At the r²SCAN+rVV10 level, the reaction GeCl4 → GeCl3* + Cl* (opening one of the surface's Si-O bonds) on amorphous SiO2 dried to 1.4 free OH per nm², with strained Si atoms exposed (slab cell with a surface area of 1.45 nm²) (remark: one patch of a glass that a learned potential made; the slab has a lower form) shows a length of the new Ge-O bond in the product of 1.76 Å and a length of the new Cl-Si bond in the product of 2.05 Å.
At the r²SCAN+rVV10 level, the reaction O-H* + GeCl4 → O-GeCl3* + HCl on a-Al2O3 with a surface OH coverage of 7.2 per nm² (slab cell with a surface area of 1.11 nm²) (remark: one patch of a glass that a learned potential made; the slab has a lower form) shows a length of the new Ge-O bond in the product of 1.70 Å.
At the r²SCAN+rVV10 level, the etch step (*Ge)(*GeH)2GeH + H2O(g) + H2O(g) → (*Ge)(*GeH)2Ge(OH) + H2(g) + H2O(g) (H2O replacing H, with a second H2O as the proton's relay) on Ge(110) with a monolayer of H (one on each outermost Ge atom) (1.36 nm² slab model) shows a length of the new Ge-O bond in the product of 1.81 Å.
According to r²SCAN+rVV10, the etch step (*Ge)2(*SiH)GeH + H2O2(g) → (*Ge)2GeH(OH) + *SiH(OH) (H2O2 breaking the Ge-Si dimer bond) on Si0.5Ge0.5(100)-(2×1) with one H per dimer atom (A = 1.22 nm² per surface cell) (remark: one random arrangement of the alloy) has a length of the new Ge-O bond in the product of 1.83 Å and a length of the new Si-O bond in the product of 1.63 Å.